* Rb₂MgTiO₄ (No. 9): r2SCAN mass per unit volume 3.67 g cm⁻³, signed distance to the hull of all other phases (positive above) 27 meV per atom, E_coh 5.09 eV per atom